gadolinium titanium oxide (GdTiO$_3$) (Pnma, orthorhombic) / r2SCAN+U / electron DOS mass m$_{de}$ 1.9 m₀ / 300 K effective density of conduction-band states N$_C$ 6.7e+19 cm^-3 / energy separation to the next conduction band of the same spin 0.18 eV / energy separation to the opposite-spin conduction band minimum 0.56 eV / hole mass 8.4 m₀ / effective hole mass for density of states calculations 9.6 m₀
sodium calcium fluoride (NaCaF$_3$) (Pnma, orthorhombic) / DFT-r2SCAN / electron DOS mass m$_{de}$ 0.58 m₀ / 300 K effective density of conduction-band states N$_C$ 1.1e+19 cm^-3 / energy distance from the lowest conduction band to the next 2.02 eV / hole mass 9.1 m₀ / effective hole mass for density of states calculations 11 m₀ / valence band effective density of states N$_v$ at 300 K 8.6e+20 cm^-3